Calculated properties

Calculations on orthorhombic SbAsSe$_{3}$ (space group Pnma, no. 62) with G0W0@r2SCAN (with r2SCAN's spin-orbit coupling added) yield a theoretical minimum direct band gap (G0W0+SOC) of 0.98 eV and a theoretical difference between the direct and fundamental band gaps (G0W0+SOC) of 0.05 eV.

Calculations on a neutral silver vacancy in chalcopyrite silver aluminum ditelluride with r2SCAN with the RPA's correction yield a silver vacancy energy E$_{vac}$ with the random-phase approximation (RPA) correction of 0.96 eV.

With DD-RSH-CAM with spin-orbit coupling, we obtain for cuprite red copper oxide a theoretical DD-RSH-CAM minimum direct gap minus fundamental gap of 0.00 eV.

With DD-RSH-CAM with spin-orbit coupling, we obtain for monoclinic Cu$_{2}$Al$_{2}$SeS$_{3}$ (space group C2, no. 5) a theoretical DD-RSH-CAM minimum direct gap minus fundamental gap of 0.00 eV.

Calculations on orthorhombic Ba$_{3}$Au$_{3}$Zn$_{2}$ (space group Cmcm, no. 63) with r2SCAN yield an E$_{form}$ of -0.6 eV/atom.

Calculations on Mg5In3 (space group Fmmm) with r2SCAN+rVV10 yield a magnetization M of 0.0 μB/atom.

Calculations on triclinic Bi$_{4}$MnFe$_{3}$O$_{12}$ (space group P1, no. 1) with r2SCAN yield an E$_{form}$ of -1.5 eV/atom.

Calculations on rhombohedral Rb$_{2}$TiTeO$_{6}$ (space group R3, no. 146) with r2SCAN yield a cell volume per atom of 16 Å³/atom.

With r2SCAN, we obtain for monoclinic CaSbF$_{5}$ (space group Cc, no. 9) an E$_{form}$ of -3.2 eV/atom.

With HSE06+D3, we obtain for rhombohedral Pb$_{4}$SnTeS$_{4}$ (space group R3m, no. 160) a theoretical smallest direct gap of 0.50 eV, a bandgap calculated with spin–orbit coupling (SOC) of 0.09 eV, a calculated density of 7.61 g/cc and an energy relative to the most stable decomposition products of 30 meV atom⁻¹.

Calculations on tetragonal LaThPd$_{6}$ (space group P4/mmm, no. 123) with r2SCAN yield an E$_{form}$ of -0.9 eV/atom.

With r2SCAN+U, we obtain for the (100) surface of NaZn(SO4)F (space group C2/c) a surface energy σ of 0.3 J m⁻².